First-principles data

formula; space group; system; experimental value; method; remark; result
K3Ir2O6; R-3; neutral Ir vacancy (site 1 of 3), 44-atom cell, from the pure elements; -; PET-OMat-S (machine-learned potential); -; ΔEf 2.18 eV
LaCr2SiGeC; P4mm; -; -; GGA-PBEsol; -; net spin moment 0.09 μ_B/atom
YPdGe2; P21/m; -; -; GGA-PBEsol; -; average DOS within approximately ±0.4 eV of the Fermi level 0.352 states/eV per atom
stannous sulfide(001) surface; P212121; 13.9 Å thick layer; SnS (Pnma): ionisation energy = 4.71 eV (single crystal, 300 K, XPS); HSE06; doubtful: the cells may differ in a second way, such as a distortion that only some of them made, so their differences needn't come from the stated change; ionization potential (IP) 4.93 eV
CrPt3; P63/mmc; -; -; GGA-PBEsol; -; "average DOS within approximately ±0.4 eV of the Fermi level 1.118 states/eV per atom; spin polarization near EF 56.77 %; Hill-averaged shear modulus GH 103.8 GPa; VRH Young's modulus 275.2 GPa; elastic stiffness constant C11 432.3 GPa; elastic stiffness constant C12 190.0 GPa"
Rb2NaRhBr6; P-3m1; -; -; HSE06; -; "calculated widest gap in the density of states around EF 3.039 eV; calculated energy separation between the highest filled and lowest empty states 3.039 eV"
MgCdZn4O6; Pm; In substituting for Mg, 1 in 4; -; r²SCAN; -; "calculated widest gap in the density of states around EF 0.811 eV; calculated energy separation between the highest filled and lowest empty states 0.000 eV"
Cr2Ta2C3(001) surface; C2/m; 9.7 Å thick layer; -; GGA-PBEsol; -; surface formation energy 2.56 J m⁻²
SrRh2P2; I4/mmm; neutral P-on-Rh antisite, 25-atom cell, from the pure elements; -; SevenNet-l3i5 (machine-learned potential); -; ΔEf 2.39 eV
Au2Zn3; P-3m1; nickel-on-gold substitution (NiAu), 1 out of 18; -; LDA; doubtful: it includes the strain energy of another functional's geometry; substitution energy E_sub 0.04 eV
CaPtPdGe2; I-4m2; -; -; HSE06; -; calculated energy band gap 0.00 eV
CrAu8; I4/mmm; palladium-on-gold substitution (PdAu) (next to 10 Au and 2 Cr), 1 out of 24; -; r2SCAN+rVV10; -; "average DOS within approximately ±0.4 eV of the Fermi level 0.335 states/eV per atom; spin polarization near EF 10.61 %; largest local magnetic moment (spin contribution) 3.981 μB"